{"formula": "NaLiNpSe3", "sg": "P2_1/m, no. 11", "xc": "r2SCAN+rVV10", "magnitude of the Li quadrupole coupling constant [MHz]": 0.038, "position of the highest-frequency peak in the lithium NQR spectrum [MHz]": 0.020}
{"formula": "Ra2GdUO6", "sg": "Fm-3m", "xc": "HSE", "largest absolute integrated magnetization in any Gd atomic sphere [Bohr magnetons]": 6.86, "largest absolute integrated magnetization in any U atomic sphere [Bohr magnetons]": 0.88}